Calculated properties

We ran r²SCAN on cubic ordered Ta₀.₂₅Nb₀.₇₅ (space group Fm-3m) (remark: metallic, and in good metals electrons carry most of the heat) and found that its Wiedemann–Franz electronic thermal conductivity at 300 K is 40 W/mK, its B/G is 4.62, its speed of longitudinal sound waves is 4.71 km/s, its speed of sound (transverse waves) is 1.93 km/s, its vm is 2.18 km/s, its ΘD is 248 K and its minimum lattice thermal conductivity is 0.69 W/mK. We ran r²SCAN on YRu6P4 (space group P-6m2) (remark: metallic, and in good metals electrons carry most of the heat) and found that its Wiedemann–Franz electronic thermal conductivity at 300 K is 19 W/mK, its B/G is 2.18, its speed of longitudinal sound waves is 6.71 km/s, its speed of sound (transverse waves) is 3.58 km/s, its vm is 4.00 km/s, its ΘD is 495 K and its minimum lattice thermal conductivity is 1.3 W/mK.